First-principles data

CaIr2In2 (Fmmm) | r2SCAN meta-GGA | atomic volume: 21.7 Å^3/atom
Sc-Fe-Al compound ScFeAl2 (P4/mmm), (110) surface, t_film = 6.2 Å | HSE06 hybrid DFT | net spin moment: 0.70 μB per atom
V-Fe-Ga compound VFe4Ga3 (I4/mmm), substitutional Cd impurity at the Ga site (site 2 of 2), sublattice concentration 1/15 | DFT (PBEsol) | a-axis lattice constant: 4.029 Å | lattice parameter c: 11.40 Å | average of the 8 shortest interatomic distances from the doping site: 2.546 Å | relative change in volume per atom: 1.340 %
Sc-Zr-Zn compound ScZr2Zn5 (I4/mmm), (100) surface, t_film = 6.6 Å | HISS | theoretical bandgap energy: 0.00 eV
La-Cu-Al compound La2Cu3Al (P6_3/mmc) | DFT (PBEsol) | atomic volume: 18.6 Å^3/atom
Cr-Co-Ga compound CrCo5Ga4 (P4/mmm), (101) surface, t_film = 8.3 Å | optB86b-vdW (remark: doubtful: it includes the strain energy of another functional's geometry) | surface energy γ: 2.65 J/m²
Mg-Au-In compound Mg3Au2In (P4/mmm), (101) surface, t_film = 9.4 Å | HSE03+SOC | theoretical bandgap energy: 0.00 eV
hafnium zirconium palladium germanide (HfZrPd2Ge2) (Cm) | N12 | N(E) within ~0.4 eV of EF: 0.284 states/eV per atom
As1 Ga2 In1 P2 (Pmm2), substitutional S impurity at the As site (next to 4 Ga), sublattice concentration 1/4 | HSE06 hybrid DFT | theoretical largest eigenvalue gap in the neighborhood of the Fermi level: 1.287 eV | theoretical E_LUMO − E_HOMO: 0.000 eV
ScNbPd6 (P4/mmm) | r²SCAN+rVV10 | N(E) within ~0.4 eV of EF: 0.414 states/eV per atom
scandium indium aluminum carbide (Sc2InAlC) (P4/mmm), substitutional Zn impurity at the In site, 25% Zn doping | DFT (PBEsol) | N(E) within ~0.4 eV of EF: 0.359 states/eV per atom
(010)-oriented N2 S2 Sr5 surface (C2/m), t_film = 4.9 Å | DFT-LDA | theoretical bandgap energy: 1.05 eV
tantalum niobium silicide (Ta2NbSi2) (P4/mbm) | MS-B86bl | N(E) within ~0.4 eV of EF: 0.539 states/eV per atom | formation energy referenced to the P4/mbm phases of Nb3Si2 and Ta3Si2: 16.61 meV/atom
Fe-Co compound Fe8Co (I4/mmm), (100) surface, t_film = 8.4 Å | r2SCAN meta-GGA | WF: 3.68 eV
Ca-Mg-Y compound CaMg2Y3 (P4/mmm), (110) surface, t_film = 10.6 Å | r²SCAN+SOC (remark: doubtful: it includes the strain energy of another functional's geometry) | surface energy γ: 0.90 J/m²
Al2 Mg2 S2 Se3, neutral missing Se atom (6-fold site) in a sheet, supercell size: 36 atoms | HISS | electron affinity χ: 2.79 eV
PbS (P63/mmc) | r2SCAN meta-GGA | a-axis lattice constant: 4.123 Å | lattice parameter c: 7.335 Å | theoretical density: 7.358 g/cm³ | mean distance to the closest neighbouring atom: 3.005 Å | average nearest-neighbor distance around S (CN = 6): 3.005 Å [observed: PbS (rock salt, Fm-3m): density 7.6 g/cm³ (300 K)]
(010)-oriented Al1 In2 N2 P1 surface (Imm2), t_film = 10.0 Å | HSE06 hybrid DFT (remark: doubtful: it includes the strain energy of another functional's geometry) | surface energy γ: 0.02 J/m²
Ti-Rh-Cu-Al compound TiRhCuAl (F-43m), substitutional Si impurity at the Al site, sublattice concentration 1/8 | rev-vdW-DF2 | N(E) within ~0.4 eV of EF: 0.670 states/eV per atom
Ba-Au-Ag-Ga compound BaAu2AgGa (I-4m2), (100) surface, t_film = 6.7 Å | DFT (PBEsol) | N(E) within ~0.2 eV of EF: 0.400 states/eV per atom
La-Y-Sc compound La3Y12Sc (P4/mmm), neutral Sc-on-La antisite (site 2 of 2), supercell size: 32 atoms | r²SCAN+SOC | N(E) within ~0.4 eV of EF: 1.623 states/eV per atom
Zr-Ru-Zn compound Zr3RuZn2 (P-3m1), neutral Zn-on-Ru antisite, supercell size: 36 atoms | HSE06 hybrid DFT | theoretical E_LUMO − E_HOMO: 0.000 eV
strontium lead fluoride (SrPb2F6) (Immm), (100) surface, t_film = 8.3 Å | DFT-LDA | surface energy γ: 0.57 J/m²
hafnium silicide (Hf3Si2) (P4/mbm), substitutional Ni impurity at the Hf site (4-fold site), sublattice concentration 1/18 | r2SCAN meta-GGA | a-axis lattice constant: 6.930 Å | lattice parameter c: 3.671 Å | average of the 4 shortest interatomic distances from the doping site: 2.721 Å | relative change in volume per atom: -1.712 %
Fe-Co-Pd compound Fe3Co2Pd (P4/mmm), (110) surface, t_film = 7.7 Å | HSE06 hybrid DFT | net spin moment: 2.23 μB per atom
Mg6ZnGa (Amm2), neutral Mg vacancy (site 2 of 4), 32-atom cell, from the pure elements | r2SCAN meta-GGA | defect formation enthalpy ΔHf: 0.52 eV
radium palladium oxide (Ra2PdO3) (Immm), (001) surface, t_film = 20.2 Å | HSE12s (remark: doubtful: this k-mesh is coarse for a metal) | ionisation energy: 3.14 eV
tantalum vanadium nitride (TaVN) (P3m1), neutral N self-interstitial, supercell size: 27 atoms | OFR2 | N(E) within ~0.4 eV of EF: 0.576 states/eV per atom
Ba1 Ca2 Mg1 O8 Si1 Sn1 (P3) | MACE-MPA-0 (machine-learned potential) | formation enthalpy: -2.74 eV atom⁻¹
SnGe3Si (Cm), P substituting for Ge (site 1 of 6), 1 in 18 | DFT-LDA (remark: doubtful: it includes the strain energy of another functional's geometry) | substitution energy E_sub: 0.38 eV
Hf-Ir-Ga compound HfIrGa5 (P4/mmm) | SevenNet-l3i5 (machine-learned potential) (remark: doubtful: it relaxed to a cell whose proportions differ from the given one's by over 8%) | compression modulus: 107 GPa
ScNiCu (I4mm) | DFT-LDA (remark: doubtful: it includes the strain energy of another functional's geometry) | formation enthalpy: -0.29 eV atom⁻¹